Relaxed structures from a DFT study of the etch step *W + *NH2 + HF(g) → *W-F + NH3(g) (HF turning NH2 into NH3; once the site has reacted with 2 HF) on bare tetragonal W2N(001), of the β-Mo2N type

They can include metastable forms and reference structures, such as a clean host or a free molecule. Learned potentials proposed many of the starting structures, and made any amorphous part.

A slab (F3N31W64, net moment 0.2 μB), relaxed in r2SCAN+rVV10 with the first 48 atoms held:
98
Lattice="12.1025 0 0 0 12.1025 0 0 0 22.5" pbc="T T F"
W 3.026 0 6
W 9.077 0 6
W 0 3.026 6
W 6.051 3.026 6
W 3.026 6.051 6
W 9.077 6.051 6
W 0 9.077 6
W 6.051 9.077 6
N 4.538 1.513 6.143
N 10.59 1.513 6.143
N 1.513 4.538 6.143
N 7.564 4.538 6.143
N 4.538 7.564 6.143
N 10.59 7.564 6.143
N 1.513 10.59 6.143
N 7.564 10.59 6.143
W 0 0 6.286
W 6.051 0 6.286
W 3.026 3.026 6.286
W 9.077 3.026 6.286
W 0 6.051 6.286
W 6.051 6.051 6.286
W 3.026 9.077 6.286
W 9.077 9.077 6.286
W 1.513 1.513 7.96
W 7.564 1.513 7.96
W 4.538 4.538 7.96
W 10.59 4.538 7.96
W 1.513 7.564 7.96
W 7.564 7.564 7.96
W 4.538 10.59 7.96
W 10.59 10.59 7.96
N 3.026 0 8.103
N 9.077 0 8.103
N 0 3.026 8.103
N 6.051 3.026 8.103
N 3.026 6.051 8.103
N 9.077 6.051 8.103
N 0 9.077 8.103
N 6.051 9.077 8.103
W 4.538 1.513 8.246
W 10.59 1.513 8.246
W 1.513 4.538 8.246
W 7.564 4.538 8.246
W 4.538 7.564 8.246
W 10.59 7.564 8.246
W 1.513 10.59 8.246
W 7.564 10.59 8.246
W 6.055 0.001 10.022
N 1.517 1.505 10.081
N 7.552 1.498 10.08
N 4.538 4.541 10.075
N 10.591 4.533 10.073
W 6.041 6.03 10.107
W 0.016 6.067 10.125
N 1.512 7.586 10.084
N 7.553 7.555 10.069
W 9.055 9.06 10.14
N 4.54 10.595 10.07
N 10.586 10.604 10.07
W 9.045 3.027 10.153
W 3.034 3.053 10.154
W 3.049 9.06 10.156
W 3.066 0.059 10.316
W 0.043 3.087 10.32
W 2.998 6.03 10.338
W 9.078 6.06 10.324
W 6.067 9.096 10.325
W 12.023 9.059 10.349
W 12.086 12.096 10.258
W 6.075 3.011 10.364
W 9.057 12.084 10.38
W 10.744 1.53 11.84
W 1.57 10.596 11.807
W 7.557 4.585 11.95
W 4.549 7.543 11.949
W 4.52 1.456 11.962
W 1.504 4.576 11.98
W 10.589 7.546 11.971
W 7.478 10.595 11.96
W 1.62 1.582 12.08
W 4.532 4.542 12.082
W 10.548 4.594 12.066
W 1.511 7.568 12.085
W 7.518 7.555 12.068
W 10.412 10.442 12.14
W 4.462 10.502 12.075
N 6.047 0.011 12.16
W 7.704 1.641 12.188
N 6.033 6.042 12.346
N 3.069 3.088 12.413
N 9.123 3.13 12.384
N 12.095 6.057 12.358
N 3.018 9.009 12.409
N 8.964 8.977 12.399
F 0.012 1.48 13.474
F 10.755 10.811 13.959
F 7.606 1.434 14.07

A slab (F3N31W64, net moment 0.1 μB), relaxed in r2SCAN+rVV10 with the first 48 atoms held:
98
Lattice="12.1025 0 0 0 12.1025 0 0 0 22.5" pbc="T T F"
W 3.026 0 6
W 9.077 0 6
W 0 3.026 6
W 6.051 3.026 6
W 3.026 6.051 6
W 9.077 6.051 6
W 0 9.077 6
W 6.051 9.077 6
N 4.538 1.513 6.143
N 10.59 1.513 6.143
N 1.513 4.538 6.143
N 7.564 4.538 6.143
N 4.538 7.564 6.143
N 10.59 7.564 6.143
N 1.513 10.59 6.143
N 7.564 10.59 6.143
W 0 0 6.286
W 6.051 0 6.286
W 3.026 3.026 6.286
W 9.077 3.026 6.286
W 0 6.051 6.286
W 6.051 6.051 6.286
W 3.026 9.077 6.286
W 9.077 9.077 6.286
W 1.513 1.513 7.96
W 7.564 1.513 7.96
W 4.538 4.538 7.96
W 10.59 4.538 7.96
W 1.513 7.564 7.96
W 7.564 7.564 7.96
W 4.538 10.59 7.96
W 10.59 10.59 7.96
N 3.026 0 8.103
N 9.077 0 8.103
N 0 3.026 8.103
N 6.051 3.026 8.103
N 3.026 6.051 8.103
N 9.077 6.051 8.103
N 0 9.077 8.103
N 6.051 9.077 8.103
W 4.538 1.513 8.246
W 10.59 1.513 8.246
W 1.513 4.538 8.246
W 7.564 4.538 8.246
W 4.538 7.564 8.246
W 10.59 7.564 8.246
W 1.513 10.59 8.246
W 7.564 10.59 8.246
N 1.493 1.518 10.085
N 7.579 1.504 10.073
W 3.047 3.033 10.147
W 9.062 3.043 10.132
N 4.535 4.541 10.075
N 10.597 4.541 10.065
W 6.035 6.049 10.104
W 0.011 6.052 10.106
N 1.508 7.566 10.076
N 7.554 7.563 10.073
W 9.051 9.063 10.14
N 4.525 10.589 10.073
N 10.598 10.598 10.075
W 6.06 12.1 10.124
W 3.025 9.053 10.155
W 3.078 0.042 10.318
W 12.086 0.001 10.272
W 0.038 3.044 10.348
W 6.042 3.017 10.333
W 3.013 6.044 10.346
W 9.072 6.052 10.325
W 6.057 9.083 10.331
W 12.074 9.083 10.35
W 9.079 12.06 10.365
W 10.606 1.534 11.887
W 1.536 10.698 11.854
W 4.596 1.498 11.973
W 1.492 4.553 11.981
W 7.542 4.559 11.953
W 10.617 7.512 11.957
W 4.548 7.558 11.963
W 7.532 10.605 11.968
W 1.683 1.585 12.08
W 7.55 1.567 12.073
W 4.538 4.539 12.08
W 10.508 4.539 12.065
W 7.527 7.523 12.072
W 1.555 7.619 12.081
W 10.441 10.353 12.148
W 4.558 10.536 12.071
N 0.005 6.038 12.316
N 6.025 6.038 12.345
N 3.103 3.088 12.417
N 9.012 3.068 12.368
N 8.949 8.945 12.4
N 3.057 9.074 12.395
N 6.059 12.099 12.351
F 1.535 0.057 13.485
F 10.861 1.35 13.758
F 10.768 10.621 13.981

A slab (F3N31W64, net moment 0.1 μB), relaxed in r2SCAN+rVV10 with the first 48 atoms held:
98
Lattice="12.1025 0 0 0 12.1025 0 0 0 22.5" pbc="T T F"
W 3.026 0 6
W 9.077 0 6
W 0 3.026 6
W 6.051 3.026 6
W 3.026 6.051 6
W 9.077 6.051 6
W 0 9.077 6
W 6.051 9.077 6
N 4.538 1.513 6.143
N 10.59 1.513 6.143
N 1.513 4.538 6.143
N 7.564 4.538 6.143
N 4.538 7.564 6.143
N 10.59 7.564 6.143
N 1.513 10.59 6.143
N 7.564 10.59 6.143
W 0 0 6.286
W 6.051 0 6.286
W 3.026 3.026 6.286
W 9.077 3.026 6.286
W 0 6.051 6.286
W 6.051 6.051 6.286
W 3.026 9.077 6.286
W 9.077 9.077 6.286
W 1.513 1.513 7.96
W 7.564 1.513 7.96
W 4.538 4.538 7.96
W 10.59 4.538 7.96
W 1.513 7.564 7.96
W 7.564 7.564 7.96
W 4.538 10.59 7.96
W 10.59 10.59 7.96
N 3.026 0 8.103
N 9.077 0 8.103
N 0 3.026 8.103
N 6.051 3.026 8.103
N 3.026 6.051 8.103
N 9.077 6.051 8.103
N 0 9.077 8.103
N 6.051 9.077 8.103
W 4.538 1.513 8.246
W 10.59 1.513 8.246
W 1.513 4.538 8.246
W 7.564 4.538 8.246
W 4.538 7.564 8.246
W 10.59 7.564 8.246
W 1.513 10.59 8.246
W 7.564 10.59 8.246
W 6.054 0.013 10.119
N 1.514 1.514 10.113
N 7.565 1.508 10.076
W 9.049 3.039 10.148
N 4.538 4.536 10.077
N 10.586 4.531 10.067
W 6.042 6.041 10.105
W 0.012 6.054 10.119
N 1.508 7.564 10.077
N 7.557 7.556 10.072
W 3.039 9.049 10.148
W 9.055 9.055 10.142
N 4.532 10.585 10.068
N 10.597 10.596 10.069
W 3.03 3.029 10.174
W 3.082 0.044 10.328
W 6.031 3.003 10.346
W 0.044 3.081 10.328
W 3.005 6.032 10.345
W 9.082 6.059 10.329
W 6.06 9.081 10.329
W 12.053 9.075 10.345
W 9.077 12.053 10.345
W 12.098 12.096 10.255
W 10.654 1.554 11.831
W 1.553 10.655 11.831
W 4.574 1.489 11.989
W 1.489 4.573 11.988
W 7.545 4.552 11.96
W 4.554 7.546 11.959
W 10.614 7.536 11.968
W 7.537 10.612 11.967
W 7.626 1.549 12.078
W 1.6 1.6 12.115
W 4.532 4.533 12.084
W 10.523 4.562 12.065
W 7.53 7.527 12.073
W 1.554 7.624 12.078
W 10.42 10.417 12.14
W 4.564 10.523 12.065
N 6.06 0.009 12.336
N 6.031 6.031 12.346
N 0.011 6.058 12.335
N 3.086 3.084 12.427
N 9.063 3.072 12.398
N 8.962 8.96 12.401
N 3.074 9.063 12.398
F 11.966 1.645 13.442
F 1.648 11.964 13.443
F 10.765 10.766 13.963

A slab (F3N31W64), relaxed in r2SCAN+rVV10 with the first 48 atoms held:
98
Lattice="12.1025 0 0 0 12.1025 0 0 0 22.5" pbc="T T F"
W 3.026 0 6
W 9.077 0 6
W 0 3.026 6
W 6.051 3.026 6
W 3.026 6.051 6
W 9.077 6.051 6
W 0 9.077 6
W 6.051 9.077 6
N 4.538 1.513 6.143
N 10.59 1.513 6.143
N 1.513 4.538 6.143
N 7.564 4.538 6.143
N 4.538 7.564 6.143
N 10.59 7.564 6.143
N 1.513 10.59 6.143
N 7.564 10.59 6.143
W 0 0 6.286
W 6.051 0 6.286
W 3.026 3.026 6.286
W 9.077 3.026 6.286
W 0 6.051 6.286
W 6.051 6.051 6.286
W 3.026 9.077 6.286
W 9.077 9.077 6.286
W 1.513 1.513 7.96
W 7.564 1.513 7.96
W 4.538 4.538 7.96
W 10.59 4.538 7.96
W 1.513 7.564 7.96
W 7.564 7.564 7.96
W 4.538 10.59 7.96
W 10.59 10.59 7.96
N 3.026 0 8.103
N 9.077 0 8.103
N 0 3.026 8.103
N 6.051 3.026 8.103
N 3.026 6.051 8.103
N 9.077 6.051 8.103
N 0 9.077 8.103
N 6.051 9.077 8.103
W 4.538 1.513 8.246
W 10.59 1.513 8.246
W 1.513 4.538 8.246
W 7.564 4.538 8.246
W 4.538 7.564 8.246
W 10.59 7.564 8.246
W 1.513 10.59 8.246
W 7.564 10.59 8.246
W 6.052 0.016 10.096
N 1.518 1.503 10.077
N 7.563 1.518 10.071
W 9.046 3.039 10.149
W 3.035 3.053 10.14
N 4.548 4.541 10.065
N 10.591 4.532 10.073
W 6.047 6.035 10.103
W 0.004 6.064 10.125
N 1.508 7.586 10.079
N 7.559 7.555 10.071
W 9.06 9.048 10.136
W 3.039 9.063 10.147
N 4.538 10.6 10.068
N 10.594 10.596 10.07
W 3.062 0.048 10.332
W 0.054 3.09 10.321
W 2.992 6.026 10.335
W 9.074 6.052 10.333
W 6.061 9.083 10.323
W 9.074 12.058 10.347
W 12.095 12.085 10.251
W 6.041 3.01 10.363
W 12.033 9.056 10.355
W 10.712 1.53 11.831
W 1.586 10.616 11.827
W 4.546 7.555 11.95
W 1.494 4.59 11.987
W 7.55 4.557 11.96
W 10.594 7.538 11.976
W 7.54 10.611 11.965
W 4.555 1.499 12.063
W 7.665 1.53 12.074
W 1.574 1.578 12.074
W 4.497 4.571 12.071
W 10.516 4.55 12.072
W 7.511 7.537 12.071
W 1.523 7.572 12.083
W 10.419 10.427 12.141
W 4.543 10.5 12.066
N 6.022 6.031 12.344
N 12.077 6.054 12.347
N 6.069 12.09 12.27
N 3.018 3.108 12.36
N 9.064 3.058 12.4
N 3.036 9.033 12.398
N 8.962 8.963 12.398
F 0 1.458 13.472
F 4.594 1.522 13.985
F 10.847 10.736 13.956
